Computed values

With r²SCAN, we obtain for Mg6Pd7Al16 [Fm-3m] a modulus of rigidity (G) of 50.3 GPa, a modulus of elasticity of 131 GPa, a lateral contraction ratio ν of 0.30, a volumetric mass density of 4.62 g/cm3, a bulk modulus of elasticity of 110 GPa and a Ranganathan–Ostoja-Starzewski anisotropy index of 0.11. With r²SCAN, we obtain for MgMnP [P4/nmm, tetragonal] a modulus of rigidity (G) of 55.3 GPa, a modulus of elasticity of 131 GPa, a lateral contraction ratio ν of 0.18, a volumetric mass density of 3.95 g/cm3, a bulk modulus of elasticity of 68.1 GPa and a Ranganathan–Ostoja-Starzewski anisotropy index of 0.12. Calculations on Ti₃Co₂Rh [P4/mmm, tetragonal] with r²SCAN yield a modulus of rigidity (G) of 76.8 GPa, a modulus of elasticity of 201 GPa, a lateral contraction ratio ν of 0.31, a volumetric mass density of 7.29 g/cm3, a bulk modulus of elasticity of 177 GPa and a Ranganathan–Ostoja-Starzewski anisotropy index of 0.08. Calculations on BaRhInSn [R3m] with r²SCAN yield a modulus of rigidity (G) of 24.0 GPa, a modulus of elasticity of 63.1 GPa, a lateral contraction ratio ν of 0.31, a volumetric mass density of 6.92 g/cm3, a bulk modulus of elasticity of 53.1 GPa and a Ranganathan–Ostoja-Starzewski anisotropy index of 0.28.